Ta2NbN3 (P63/mmc), neutral Nb vacancy, 48-atom cell, from the pure elements
functional: r2SCAN meta-GGA
formation energy E_f: 2.78 eV

MgIr2Sn2 (Pmmn, No. 59), neutral Ir vacancy defect (Vac(Ir)) (8-fold site), 30-atom cell, from the pure elements
functional: HSE06 hybrid DFT
remark: doubtful: it includes the strain energy of another functional's geometry
formation energy E_f: 1.10 eV

Ir3RhIn4 (I4/mmm, No. 139), neutral Ir antisite on the In site (Ir(In)), 32-atom cell, from the pure elements
functional: r2SCAN+SOC
remark: doubtful: it includes the strain energy of another functional's geometry
formation energy E_f: 1.78 eV

Mg2SnSiN4 (P21, No. 4), neutral N vacancy defect (Vac(N)) (site 1 of 4), 32-atom cell, from the pure elements
functional: DFT-LDA
remark: doubtful: it includes the strain energy of another functional's geometry
formation energy E_f: 2.84 eV

AgMnInTe3 (P1, No. 1), neutral Ag antisite on the Mn site (Ag(Mn)), 36-atom cell, from the pure elements
functional: PET-OMat-S (machine-learned potential)
formation energy E_f: 0.05 eV

MgCO3 (P321, No. 150), neutral Mg vacancy defect (Vac(Mg)) (site 1 of 2), 45-atom cell, from the pure elements
functional: optB88-vdW
remark: doubtful: it includes the strain energy of another functional's geometry
formation energy E_f: 9.47 eV

Ca2CoNi3P4 (P-4m2), neutral Co vacancy, 40-atom cell, from the pure elements
functional: r2SCAN meta-GGA
formation energy E_f: 0.94 eV

AgCu6In (P-6m2, No. 187), neutral Cu vacancy defect (Vac(Cu)) (site 2 of 2), 24-atom cell, from the pure elements
functional: SevenNet-l3i5 (machine-learned potential)
formation energy E_f: 0.57 eV

MgCd2S3 (P3m1), neutral S vacancy (next to 4 Cd), 24-atom cell, from the pure elements
functional: r2SCAN meta-GGA
formation energy E_f: 3.09 eV

Cd5B3O9F (Cm, No. 8), neutral Cd vacancy defect (Vac(Cd)) (next to 6 O), 36-atom cell, from the pure elements
functional: MS0
remark: doubtful: it includes the strain energy of another functional's geometry
formation energy E_f: 4.52 eV

KH3O2 (P21/c, No. 14), neutral O vacancy defect (Vac(O)) (3-fold site), 24-atom cell, from the pure elements
functional: DFT-LDA
remark: doubtful: it includes the strain energy of another functional's geometry
formation energy E_f: 4.33 eV

Fe2Co3 (I4/mmm, No. 139), neutral Fe antisite on the Co site (Fe(Co)) (8-fold site), 25-atom cell, Fe-rich
functional: r2SCAN meta-GGA
remark: doubtful: it includes the strain energy of another functional's geometry
formation energy E_f: 0.09 eV

Mg4Pt5Sn6 (Cm, No. 8), neutral Mg antisite on the Pt site (Mg(Pt)) (site 4 of 5), 45-atom cell, from the pure elements
functional: r2SCAN+D3(BJ)
formation energy E_f: 2.60 eV

Pd3Au4 (Immm, No. 71), neutral Pd vacancy defect (Vac(Pd)) (next to 9 Au and 3 Pd), 35-atom cell, Au-rich
functional: r2SCAN meta-GGA
formation energy E_f: 0.64 eV

MgZn5S3Te3 (P3m1, No. 156), neutral Te vacancy defect (Vac(Te)) (site 2 of 3), 36-atom cell, from the pure elements
functional: GGA-PBEsol
formation energy E_f: 2.60 eV

La2Pd3RuGe4 (P-4m2, No. 115), neutral La vacancy defect (Vac(La)), 30-atom cell, from the pure elements
functional: GGA-PBEsol
formation energy E_f: 4.37 eV